Within HSE06 fit to orders, BiMn2O5 (Pbam) (transition: Néel) is found to have a Curie–Weiss temperature ΘCW from a spin-model fit to HSE06 energies of magnetic orders of -53 K. In experiments on it, the Curie-Weiss temperature is -236 K (Curie-Weiss fit 350 to 1200 K, magnetic susceptibility).

CoH6C4O6 (P2_1/c) (transition: Néel) was studied in HSE06 fit to orders, where its Curie–Weiss temperature ΘCW from a spin-model fit to HSE06 energies of magnetic orders equals -24 K.